Simulation summary

cubic PdAl₂ (space group Fm-3m) / r2SCAN+rVV10//rev-vdW-DF2 (remark: counts from a falsely ferromagnetic state of an element) / ΔEf: -0.61 eV atom⁻¹
bare TiN(100), reaction C2H3O2* + H2O → AcOH + OH* at a full inhibitor layer of acetic acid (bound by AcOH → C2H3O2* + ½ H2; 5.6 per nm²), 1.78 nm² cell / RPBE//r2SCAN+rVV10 (remark: r2SCAN+rVV10 missed its lab check on layers' densities and losses) / ΔEr for forming the adsorbed products from the non-interacting reactants: 1.19 eV / energy of the separated products relative to the separated reactants: 0.81 eV / energy cost of desorbing the volatile by-product: -0.37 eV